## MgGeTi2O6 (R3)
SCAN results
remark: doubtful: it includes the strain energy of another functional's geometry
energy of mixing from MgTiO3 and GeTiO3 in the R-3 structure: 98.58 meV/atom